DFT results

TASK gives Sc3InAlN5 (scandium indium aluminum nitride) (Imm2, no. 44) (remark: doubtful) a CBM effective mass of 0.44 m₀. r²SCAN+D3(BJ) predicts that GeZr2O6 (Cm, no. 8) has a CBM effective mass of 0.75 m₀. DFT-PBEsol gives Mg4InGaSb2N8 (Pm, no. 6) a CBM effective mass of 0.15 m₀. DFT-HSE06 predicts that BeMg2O3 (Imm2) has a CBM effective mass of 0.39 m₀. DFT-r2SCAN gives KY2NbO6 (potassium yttrium niobium oxide) (R3, no. 146) (remark: doubtful) a CBM effective mass of 3.88 m₀. rev-vdW-DF2 predicts that Ba2CaSbBr2Cl (P4/mmm, no. 123) has a CBM effective mass of 0.25 m₀. optPBE-vdW predicts that PbCd5Te6 (lead cadmium telluride) (R3, no. 146) has a CBM effective mass of 0.13 m₀. rVV10 predicts that SrTe2O6 (R3, no. 146) has a CBM effective mass of 2.50 m₀. r²SCAN-L predicts that CsNbOBrCl3 (P1) (remark: doubtful) has a CBM effective mass of 3.53 m₀. rMGGAC gives KBrF2 (P63/mmc, no. 194) a CBM effective mass of 1.15 m₀. TASK predicts that KSr2SbO (P4/mmm, no. 123) has a CBM effective mass of 0.25 m₀. DFT-r2SCAN predicts that CdZn4S3Se2 (R3m, no. 160) has a CBM effective mass of 0.16 m₀. r²SCAN+rVV10 gives Ge2SO3 (P21, no. 4) a CBM effective mass of 0.43 m₀. DFT-PBEsol gives CdHgZn5Se7 (cadmium mercury zinc selenide) (R3m, no. 160) (remark: doubtful: the gap is so narrow that the bands may be inverted) a CBM effective mass of 0.05 m₀. TASK predicts that GaAlPSb (Pmc21, no. 26) has a CBM effective mass of 0.23 m₀. TASK predicts that BaBi2O6 (barium bismuth oxide) (P-31m, no. 162) has a CBM effective mass of 0.61 m₀. PBEsol+D3 predicts that SrGaPO (P3m1, no. 156) has a CBM effective mass of 0.30 m₀. SOGGA gives CuAl3Sb2Te2 (P-4m2, no. 115) (remark: doubtful) a CBM effective mass of 0.12 m₀. DFT-r2SCAN predicts that CdHe2SnF6 (Fm-3m, no. 225) has a CBM effective mass of 0.49 m₀. WC predicts that Ag2InBS4 (I-4, no. 82) has a CBM effective mass of 0.16 m₀. mBJ gives Li2CdSnTe2Se2 (Fmm2) a CBM effective mass of 0.35 m₀. HSEsol predicts that Ag2GeTe2O (Cmc21, no. 36) has a CBM effective mass of 0.21 m₀. DFT-PBEsol predicts that Cs2SrCdCl6 (Fm-3m) has a CBM effective mass of 0.39 m₀. MGGAC gives In4P3Sb (Pmm2, no. 25) a CBM effective mass of 0.11 m₀. r²SCAN+D3(BJ)-ATM predicts that Mg2CdHgZnS5 (Cm, no. 8) has a CBM effective mass of 0.22 m₀. GLLB-SC predicts that Be2CdHgTe4 (I-4) (remark: doubtful) has a CBM effective mass of 0.19 m₀. MS0 predicts that In2AlGaTe3Se (Cm, no. 8) has a CBM effective mass of 0.31 m₀. DFT-r2SCAN gives HfIrCuSn (I-4m2) (remark: doubtful: the gap is so narrow that the bands may be inverted) a CBM effective mass of 1.55 m₀. r²SCAN+rVV10 predicts that HgPbZn3S3Te2 (Cm, no. 8) (remark: doubtful) has a CBM effective mass of 1.46 m₀. DFT-r2SCAN gives LuLi5F8 (I-4m2) a CBM effective mass of 0.73 m₀. DFT-r2SCAN gives FrRb3Br4 (francium rubidium bromide) (Cmmm, no. 65) a CBM effective mass of 0.38 m₀. MVS predicts that monocalcium aluminate (P6322, no. 182) has a CBM effective mass of 0.48 m₀.